DFT (PBEsol) run on adsorbate-free Ru(0001), band of the antisymmetric N-C stretch of CH3 bonded to N (the highest in wavenumber of 3 such; one mode per cell) at the reacting site after the step Ti(NMe2)4 → Ti(NMe2)3* + NMe2*, 1.0 nm² supercell (remark: such values missed their lab check in r2SCAN+rVV10; the product may have lower forms) finished: ω_harm = 1169 cm^-1
RPBE run on single Zr atom adsorbed at the B step edge (triangular microfacet) of Pt(111) (remark: the same calculation in r2SCAN+rVV10 missed its lab check on barriers; the adatom is metastable, as it's lower once it enters or rearranges the surface; the program warned about an electronic state) finished: energy barrier for hops parallel to the step, at its lower edge = 0.507 eV, downhill hopping barrier across the step, from the upper edge = 0.548 eV, interlayer diffusion barrier by the exchange (push-out) mechanism, from the upper step edge = 0.046 eV, Ehrlich–Schwoebel barrier for exchange (step-descent saddle energy minus terrace saddle energy) = 0.315 eV
r2SCAN meta-GGA run on OsAl (Pm3̄m), vacancy-mediated Hf diffusion, solute Hf substituted for Os plus an Os vacancy as the starting pair, whose minimum-energy configuration has Hf on the Al site, rich conditions bounded by the pure elements or by vacancies forming spontaneously, ignoring competing phases (remark: this method missed its lab check; an upper bound; diffusion in real samples may be far faster) finished: diffusion activation energy at the equilibrium vacancy concentration under Os-rich conditions = 4.25 eV, diffusion activation energy at the equilibrium vacancy concentration under Al-rich conditions = 3.36 eV
harmonic transition-state theory on optB88-vdW//rev-vdW-DF2 run on MoO₂I₂* → MoOI₂* + O* on Mo(110) precovered with 7.1 CH₃/nm², 1.12 nm² surface supercell (remark: the same calculation in rev-vdW-DF2 missed its lab check on clean surfaces' barriers; the saddle has no imaginary mode on a rigid slab; may be too fast, as any rise to the separated fragments isn't counted) finished: log₁₀ of the forward rate constant kf (s⁻¹) at 200 °C = 7.0, log₁₀ of the forward rate constant kf (s⁻¹) at 300 °C = 8.0, log₁₀ of the forward rate constant kf (s⁻¹) at 400 °C = 8.7, log10 of the reactive uptake coefficient at 300 °C, excluding site blocking by the layer = 0.0
r2SCAN meta-GGA run on TaC (Fm3̄m), vacancy-mediated Hf diffusion, on the Ta sublattice, in a pair with one Ta vacancy (remark: not checked against measurements; activation energies built on it missed their lab check) finished: barrier to long-range 3D migration = 5.55 eV, energy of the highest solute–vacancy exchange transition state above the lowest-energy solute–vacancy pair = 5.55 eV
transition-state theory on r2SCAN+rVV10 run on non-crystalline SrTiO₃, reaction Sr-O + NH3 → Sr-NH2 + H-O of one molecule with one Sr-O bond, one site picked for a low TS, d(Sr–O) = 2.41 Å, CN(attacked Sr) = 7 O, CN(leaving O) = 2 Ti + 1 Sr, angles to the bond at O = 106°, 159° (remark: not checked against measurements; a learned potential made the glass; other bonds change too; may be several orders of magnitude too high; the search is unsure in glasses with a metal; rough, as the saddle's unstable mode wasn't resolved; the attacked bond doesn't fully break; no tunnelling or back reaction) finished: log10 of the reaction rate per bond in s⁻¹ at 25 °C, in equilibrium with the gas at 1 bar = -2.3
ωB97M-V/SMD//B3LYP-D4 with 12 explicit outer waters run on [Ge(C₂H₃NO₂)(OH)₄]2- (solvent: water), octahedral, singlet, ligand bound by 1 O on N and 1 carbonyl O; ligand, in any protonation state: acetohydroxamate finished: net IAO charge on the outer-sphere waters = -0.79 e
RPBE run on single Mn atom adsorbed on Re(0001) (remark: the same calculation in r2SCAN+rVV10 missed its lab check on barriers) finished: hopping barrier along the easiest diffusion direction = 0.092 eV
HSE06-D3(BJ)//r2SCAN+rVV10 run on (101) surface of α-cristobalite SiO₂ with 4.9 Q³ silanols per nm², reaction O-H* + WCl6 → O-WCl5* + HCl (first ligand exchange), 1.63 nm² surface cell (remark: r2SCAN+rVV10 missed its lab check on barriers; a lower path may exist) finished: transition-state energy above the adsorbed reactants = 0.78 eV, TS energy relative to isolated reactants = 0.12 eV, backward activation energy from the adsorbed product complex = 1.18 eV, overall ΔE‡ including the desorption step (greatest rise from any state to any that follows it) = 0.78 eV
rev-vdW-DF2 run on Nb/WC(0001) (W-terminated, clean), single adatom (remark: the same calculation in r2SCAN+rVV10 missed its lab check on barriers) finished: hopping barrier along the easiest diffusion direction = 0.387 eV
TASK run on a regular O atom (as a self-trapping site) near the interface of amorphous Al2O3 on amorphous InGaZn4O7, 2.5 Å into the amorphous InGaZn4O7 from interface 2, at a site bonded to 3 In (remark: one site in one model; shallow levels aren't counted) finished: stable defect charge from VBM to CBM of amorphous InGaZn₄O₇ = 0.00 e
r2SCAN meta-GGA run on amorphous In-Ga-Zn oxide (In:Ga:Zn = 2:3:1), O atom (bonded to 4 In; 2.73 Å from the defect) at interstitial H (charge -1; as H on metal; nearest metals In at 1.8 Å, In at 2.1 Å, Ga at 2.7 Å, Ga at 2.8 Å and In at 3.2 Å) (remark: not checked against measurements; a learned potential made the glass; the structure isn't a minimum in HSE06; usually not the lowest form at this charge; includes a lasting rearrangement of the glass; without the cell's charged background, about 0.2 eV higher per unit of positive charge; with the core hole its sign may differ) finished: O 1s binding energy shift in the initial-state approximation, relative to the O mean in the pristine film = 0.32 eV, change in the atom's initial-state O 1s binding energy on introducing the defect = 0.17 eV
LDA on r2SCAN+rVV10 geometries run on a free-standing (110) film of 6 cation layers cut from rutile (P42/mnm) TiO2, 2×1 cell, bare, doped with 1 N for O and 1 F for O per 38 Å² cell, dopants in the outermost cation layer (remark: the same calculation in r2SCAN+rVV10 missed its lab check) finished: segregation energy relative to the middle of the film (negative if favorable) = -0.412 eV per N
TASK run on O vacancy near the interface of Hf₀.₅Zr₀.₅O₂ on SiO₂ on Si(001), 2.6 Å into amorphous SiO₂ from interface 4, the lower (001) face of Si against SiO₂, site bonded to 2 Si (remark: one site in one model; includes a wider rearrangement of the stack; not converged with the cell's size; the same calculation in HSE06 missed its lab check) finished: energy of the +2/0 charge transition level above the valence-band maximum of silicon = 0.05 eV
RPBE on r2SCAN+rVV10 geometries run on a shorted capacitor of tetragonal (P4mm) PbZr0.5Ti0.5O3 (001) between V(001) electrodes, 16 cation planes thick, ending in (Zr,Ti)O2 below and PbO above, ordered alloy, bcc V strained to fit the film, single domain, at the bottom electrode (remark: the same calculation in r2SCAN+rVV10 missed its lab check; the electrode is strained by up to 5.3%; a band edge is near the Fermi level in r2SCAN+rVV10, so carriers may spill into the film; an interface reacted; carriers spilled into the film in r2SCAN+rVV10, so barriers and fields reflect a pinned band edge, not the interface; includes any change in the interface's bonding) finished: ΔΦB for electrons (P away from electrode − P toward electrode) = 0.41 eV
B3LYP-D4/C-PCM run on third intermediate in the aqueous cleavage of the Si-O bond of Si(NH2)2(OH)-OSiH3 (a cluster model of silicon oxynitride) by HF with HCl, 3 further explicit waters, etchant at 1 mol/L, its parts already together, associative path; at this point: adduct finished: length of the Si–O bond to the leaving group = 1.628 Å, Si-F bond length (entering group) = 1.636 Å, angle of the new bond relative to the bond to the leaving group = 117 degrees
rev-vdW-DF2 run on CH3C(O)CHCCH2 adsorbed on Si-terminated IrSi(011) (axes b < a < c) precovered with 2.5 OH per nm², 1.57 nm² surface supercell finished: Bader charge on the adsorbate (net) = -1.27 e, adsorption-induced work function change = -0.39 eV, largest harmonic frequency of the adsorbed species = 3079 cm^-1
r2SCAN ΔSCF run on amorphous In-Zn mixed oxide with a molar In-to-Zn ratio of 1:2, O atom (neighbours Zn at 1.87 Å (which has 3 O), Zn at 1.99 Å (4 O), Zn at 2.00 Å (4 O), Zn at 2.03 Å (4 O); 2.8 Å from the defect) at an O vacancy (charge +2; the missing O was bonded to 1 In and 3 Zn; nearest metals Zn at 1.6 Å, Zn at 2.2 Å, Zn at 2.2 Å, In at 3.2 Å and In at 3.3 Å) (remark: not checked against measurements; a learned potential made the glass; includes a lasting rearrangement of the glass; without the cell's charged background, about 0.2 eV higher per unit of positive charge) finished: O 1s core-level shift (CLS) from the mean O binding energy in the pristine film = 1.01 eV
DD-r2SCAN run on alpha-Al2O3 (R-3c), Cl on O's site next to Si on Al's site, in its lowest form at each charge (remark: not checked against measurements) finished: acceptor ionization energy (0/-) = 8.46 eV, dε(0/-1)/dP, referenced to the VBM = 22 meV/GPa, pressure dependence of the (0/-1) level depth below EC, d(EC − ET)/dP = 29 meV/GPa
r2SCAN+rVV10 run on fully F-covered Si(111) (one terminal F per top Si), surface Si atom (bonded to F and 3 Si, and to N of the adsorbate; 1.3 Å below the adsorbate-free surface's top heavy atom) beside intact adsorbed pyridine, surface coverage 0.87 nm⁻² (remark: an idealized termination) finished: length of the Si–F bond = 1.69 Å, d_min(Si–Si) = 2.37 Å, maximum Si–Si bond length = 2.51 Å, distance from surface Si to the bonded N atom of the adsorbate = 1.95 Å
RPBE//rev-vdW-DF2 run on the reaction NH3* + Cl* → NH2* + HCl* on Al-terminated NiAl(100) (remark: a lower minimum lies just before the saddle; a reactant or product has no intact minimum) finished: transition-state energy relative to the separately adsorbed reactants = 1.82 eV
r2SCAN meta-GGA run on amorphous 2:1:2 indium-gallium-zinc oxide, O atom (bonded to 3 In and 1 Zn; 2.72 Å from the defect) at an O vacancy holding one H (charge +1; as H on metal; the missing O was bonded to 3 In and 1 Zn; nearest metals In at 1.8 Å, Zn at 2.0 Å, In at 2.2 Å, Ga at 3.5 Å and Zn at 3.7 Å) (remark: not checked against measurements; a learned potential made the glass; includes a lasting rearrangement of the glass; without the cell's charged background, about 0.2 eV higher per unit of positive charge; with the core hole its sign may differ) finished: O 1s binding energy shift in the initial-state approximation, relative to the O mean in the pristine film = -0.20 eV, change in the atom's initial-state O 1s binding energy on introducing the defect = 0.15 eV
DD-r2SCAN run on C (Fd3̄m), N–H complex (N(C)–Hᵢ), total magnetic moment 1 μB for q = +1 and 0 μB for q = 0 (remark: such values missed their lab check) finished: emission bandwidth at 0 K for electron capture by a center of charge +1 = 0.67 eV
PW6B95-D3(BJ)//ωB97X-D3(BJ) run on gas-phase oxidative addition Ru(acac)2(CO) + CH3CH2I → Ru(C2H5)(acac)2I(CO), acac: acetylacetonate (remark: the same calculation in ωB97M-V missed its lab check on transition metals' reaction enthalpies; the path may end in a higher isomer of the product) finished: ΔH_rxn at 298 K = 30.0 kJ/mol